With HSE06 hybrid DFT, we obtain for a substitutional Ni impurity at the Sn site (Ni_Sn) in rutile SnO₂ (P4₂/mnm) (charge +1, spin 1/2, about C2v symmetry, nucleus: O with 1 Ni at 1.85 Å and 2 Sn at 2.11 Å, 3.78 Å from the atom with the most spin) a principal ¹⁷O hyperfine value (smallest in size) of 0.84 MHz, a principal ¹⁷O hyperfine value (middle in size) of 3.73 MHz, a principal ¹⁷O hyperfine value (largest in size) of 10.1 MHz and a core-polarization part of the isotropic ¹⁷O hyperfine coupling of -1.09 MHz. With HSE06 hybrid DFT, we obtain for a substitutional Tc impurity at the Al site (Tc_Al) in α-Al₂O₃ (R3̄c) (charge +2, spin 1, about C1 symmetry, nucleus: O with 1 Tc at 1.85 Å and 3 Al at 1.90 to 2.12 Å, 1.85 Å from the atom with the most spin) a principal ¹⁷O hyperfine value (smallest in size) of 4.46 MHz, a principal ¹⁷O hyperfine value (middle in size) of 9.35 MHz, a principal ¹⁷O hyperfine value (largest in size) of -14.4 MHz and a core-polarization part of the isotropic ¹⁷O hyperfine coupling of 2.56 MHz. With HSE06 hybrid DFT, we obtain for the complex formed by a substitutional W impurity at the In site and the F interstitial (W_In–Fᵢ) in InGaZnO₄ (P2/m) (Ga and Zn ordered in rows, charge +1, spin 1/2, on the In site with 6 O at a mean 2.19 Å, about Cs symmetry, nucleus: O with 1 Zn at 2.05 Å, 1 W at 2.08 Å and 2 In at 2.13 to 2.19 Å, 2.08 Å from the atom with the most spin, mean of 2 alike) (remark: sensitive to the k-mesh) a principal ¹⁷O hyperfine value (smallest in size) of 1.58 MHz, a principal ¹⁷O hyperfine value (middle in size) of 3.74 MHz, a principal ¹⁷O hyperfine value (largest in size) of -9.33 MHz and a core-polarization part of the isotropic ¹⁷O hyperfine coupling of 1.29 MHz. With HSE06 hybrid DFT, we obtain for Ru on Ti's site in rutile TiO2 (P42/mnm) (charge +3, spin 1/2, about Cs symmetry, nucleus: O with 3 Ti at 1.93 to 2.03 Å, 3.56 Å from the atom with the most spin, mean of 2 alike) a principal ¹⁷O hyperfine value (smallest in size) of 0.30 MHz, a principal ¹⁷O hyperfine value (middle in size) of 0.48 MHz, a principal ¹⁷O hyperfine value (largest in size) of -4.63 MHz and a core-polarization part of the isotropic ¹⁷O hyperfine coupling of 1.22 MHz. With HSE06 hybrid DFT, we obtain for the complex formed by a substitutional S impurity at the O site and the Cu interstitial (S_O–Cuᵢ) in m-HfO₂ (charge +2, spin 1/2, on the O site with 3 Hf at a mean 2.08 Å, about C1 symmetry, nucleus: O with 1 Cu at 1.95 Å and 3 Hf at 2.14 to 2.18 Å, 1.95 Å from the atom with the most spin) a principal ¹⁷O hyperfine value (smallest in size) of -15.0 MHz, a principal ¹⁷O hyperfine value (middle in size) of -15.0 MHz, a principal ¹⁷O hyperfine value (largest in size) of -61.7 MHz and a core-polarization part of the isotropic ¹⁷O hyperfine coupling of 12.5 MHz. Calculations on the complex formed by a substitutional Sc impurity at the Hf site and an O-site vacancy (Sc_Hf–V_O) in HfZrO₄ (Pc) (polar orthorhombic phase, Hf and Zr in alternate (001) planes, charge +2, spin 1/2, on the O site with 2 Hf and 1 Zr at a mean 2.11 Å, about C1 symmetry, nucleus: O with 1 Hf at 2.06 Å, 1 Sc at 2.10 Å and 1 Zr at 2.20 Å, 2.72 Å from the atom with the most spin) with HSE06 hybrid DFT yield a principal ¹⁷O hyperfine value (smallest in size) of 0.18 MHz, a principal ¹⁷O hyperfine value (middle in size) of 0.32 MHz, a principal ¹⁷O hyperfine value (largest in size) of -13.1 MHz and a core-polarization part of the isotropic ¹⁷O hyperfine coupling of 3.54 MHz. Calculations on a substitutional Mo impurity at the Ga site (Mo_Ga) in β-Ga₂O₃ (C2/m) (charge 0, spin 3/2, on the Ga site with 6 O at a mean 2.00 Å, about Cs symmetry, nucleus: O with 2 Ga at 1.82 Å and 1 Mo at 2.06 Å, 2.06 Å from the atom with the most spin) with HSE06 hybrid DFT yield a principal ¹⁷O hyperfine value (smallest in size) of -1.76 MHz, a principal ¹⁷O hyperfine value (middle in size) of 2.21 MHz, a principal ¹⁷O hyperfine value (largest in size) of 4.81 MHz and a core-polarization part of the isotropic ¹⁷O hyperfine coupling of 1.82 MHz. With HSE06 hybrid DFT, we obtain for N on O's site next to a vacancy of O in cubic Y2O3 (Ia-3) (charge +2, spin 1/2, about C1 symmetry, nucleus: O with 4 Y at 2.16 to 2.35 Å, 3.13 Å from the atom with the most spin) a principal ¹⁷O hyperfine value (smallest in size) of 0.18 MHz, a principal ¹⁷O hyperfine value (middle in size) of 0.36 MHz, a principal ¹⁷O hyperfine value (largest in size) of -4.91 MHz and a core-polarization part of the isotropic ¹⁷O hyperfine coupling of 1.20 MHz.